Calculations on MgPt2Ni (I4/mmm) with DFT (PBEsol) yield a bulk modulus B<sub>0</sub> of 187 GPa.
With PET-MAD-S 1.6 (machine-learned potential), we obtain for Fr2ThI6 (P-3m1, No. 164) a bulk modulus B<sub>0</sub> of 6 GPa.
Calculations on VWPd (P4/nmm, #129) with DFT (PBEsol) yield a bulk modulus B<sub>0</sub> of 233 GPa.
Calculations on Pb<sub>3</sub>CdTe<sub>4</sub> (Cmmm, #65) with DFT (PBEsol) yield a bulk modulus B<sub>0</sub> of 47 GPa.